CdZn4S5 (100) (space group Imm2), 3.8 Å film; DFT (r2SCAN); conduction band minimum below the vacuum level: 3.24 eV
TlBr (space group Cmcm), sheet, 4 layers; rev-vdW-DF2; conduction band minimum below the vacuum level: 3.18 eV